Computed values

| Formula | Space group | Case | Theory | Remark | Classical electron trapping barrier from configuration-coordinate potential energy curves, defect charge +2 before capture [eV] | Electron capture barrier from Marcus theory (initial charge state +2) [eV] | Hole capture barrier E<sub>b</sub> (classical, CCD, initial charge state q = +1) [eV] | Marcus barrier for hole capture in charge state +1 [eV] |
|---|---|---|---|---|---|---|---|---|
| InGaZnO4 | P2/m | Ga on Zn's site next to a vacancy of Zn, with its cations ordered, net spin 1 μB at charge +2 and 0 μB at charge +1 | HISS | one charge is never the lowest (negative U); such barriers missed their lab check, and real ones can be far lower | 0.09 | 0.10 | 0.00 | 0.00 |